DFT results

B2GP-PLYP-D3(BJ)//ωB97X-D3(BJ) predicts that the gas-phase dissociative ionization e⁻ + HNsBu2 → CH3CHNHCH(CH3)CH2CH3 + C2H5⁺ + 2 e⁻ (parent molecule: di-sec-butylamine) (remark: this method's mean absolute error is over its lab check's limit) has a reaction threshold energy from thermochemistry at 0 K of 11.32 eV.